DFT results

Sr2ZnIrO6 in P-1 | DFT-r2SCAN | Sr-site V_zz: -4.01 ×10²¹ V/m² | Sr quadrupolar asymmetry parameter η_Q: 0.11 | unsigned quadrupole coupling constant (QCC) of Sr: 29.6 MHz | highest nuclear quadrupole resonance frequency of strontium: 4.93 MHz | Zn-site V_zz: 1.32 ×10²¹ V/m² | Zn quadrupolar asymmetry parameter η_Q: 0.06
cubic perovskite KMnF3 in Pm-3m | DFT-HSE06 | largest absolute integrated magnetization in any Mn atomic sphere: 4.24 μB [experiment: ordered moment = 5 μB (perovskite, for Mn)]
Y2Ni3CuSn4 in P-4m2 | DFT-r2SCAN | free-carrier plasma frequency: 4.89 eV | Fermi-surface rms average of v_F: 6.74 ×10⁵ m/s | product of resistivity and mean free path: 14.1 ×10⁻¹⁶ Ω m² | ħω_p,min: 4.34 eV | maximum Drude plasma frequency: 5.14 eV | resistivity scaling figure of merit ρλ for the best axis: 12.5 ×10⁻¹⁶ Ω m²
SrIrZnGa2 in P4/mmm | DFT-r2SCAN | number of electrons in occupied 4p states per Ga atom: 2.4 | DOS-weighted average of E − E_F over occupied Ga 4p states: -3.23 eV